Simulation summary

compound & space group & case & functional & remark & result & expt. \\
\hline
Zr$_{2}$Ge$_{3}$SiN$_{8}$ & R3m & Sb replacing Si (Sb$_{\mathrm{Si}}$), 1 in 4 & r2SCAN+D3(BJ) & - & net spin magnetization integrated over the cell 1 μ_B; highest spin magnetic moment among all atomic sites 0.263 μ_B & - \\
CuAlSTe & Cc & - & hybrid DFT (HSE06) & - & theoretical direct band gap 2.503 eV & - \\
MgHf$_{2}$In$_{3}$ & P4/mmm & - & DFT (r2SCAN) & - & volume 21.6 Å³/atom & - \\
molybdenum(VI) oxide-II & P2$_{1}$/m & Bi replacing Mo (Bi$_{\mathrm{Mo}}$), 25% Bi & DFT-LDA & doubtful & theoretical maximum bandgap in the neighbourhood of the Fermi energy 1.050 eV & undoped MoO3 (α, orthorhombic): band gap 3.0 eV (bulk, approximate value) \\
iridium (Ir) & - & Pt on a lattice site (Pt$_{\mathrm{Ir}}$), 1 in 27 & DFT (r2SCAN) & - & N(E) within ~0.4 eV of E$_{F}$ 0.895 states/eV per atom & - \\
Pt$_{2}$CoRu$_{5}$Al$_{8}$ & I4/mmm & - & DFT (r2SCAN) & - & volume 13.3 Å³/atom & - \\
Heusler MnCo$_{2}$Sn & - & Fe replacing Co (Fe$_{\mathrm{Co}}$), 1 in 16 & DFT (r2SCAN) & - & ΔE$_{sub}$ 0.81 eV & - \\
AgCu$_{2}$SnSe$_{4}$ & I$\bar{4}$2m & neutral Sn vacancy (V$_{\mathrm{Sn}}$), 32-atom cell & hybrid DFT (HSE06) & doubtful: the run may have ended in a false, metastable or unconverged electronic or spin state & N(E) within ~0.4 eV of E$_{F}$ 0.509 states/eV per atom & - \\